Calculated properties

W2TaN3 (P-6m2) / GGA-PBE (remark: doubtful: it includes the strain energy of another functional's geometry) / formation energy: -0.41 eV per atom
A15 Nb3Ge (Pm-3n) / PET-OMAD-S (machine-learned potential) / formation energy: -0.34 eV per atom
tetragonal Fe6PtAg (P4/mmm) / r²SCAN (remark: doubtful: it includes the strain energy of another functional's geometry) / formation energy: 0.11 eV per atom
orthorhombic TaW2MoTe8 (Pmm2) / DFT-LDA (remark: doubtful: it includes the strain energy of another functional's geometry) / formation energy: -0.20 eV per atom
orthorhombic Cu2InSb (Pmma) / GGA-PBE / formation energy: 0.01 eV per atom
trigonal MoSiC2 (P3m1) / PW91 (remark: doubtful: it includes the strain energy of another functional's geometry) / formation energy: 0.19 eV per atom
Ba2AsSbS6 (Fm-3m) / DFT-LDA / formation energy: -0.98 eV per atom
hexagonal Mn8Ni6P7 (P-6) / GGA-PBE / formation energy: -0.50 eV per atom
tetragonal SnZnO2 (P4mm) / r²SCAN+rVV10 / formation energy: -1.28 eV per atom
trigonal HfSiC2 (P3m1) / RPBE / formation energy: -0.10 eV per atom
Li4SrS2Br2 (P4/mmm) / SevenNet-0+D3(BJ) (machine-learned potential) / formation energy: -1.66 eV per atom
rhombohedral Ag2HfWS6 (R3) / PW91 (remark: doubtful: it includes the strain energy of another functional's geometry) / formation energy: -0.54 eV per atom
orthorhombic CrTaO4 (Pmn21), ferromagnetic order / GGA-PBEsol / formation energy: -2.35 eV per atom
4H-GeC (P63mc), started as P63mc / AM05 (remark: doubtful: it includes the strain energy of another functional's geometry) / formation energy: 0.39 eV per atom
BaAl2PbO6 (I-42m) / GGA-PBEsol / formation energy: -2.27 eV per atom
trigonal ordered Ga0.5Al0.5P (P3m1) / r²SCAN / formation energy: -0.62 eV per atom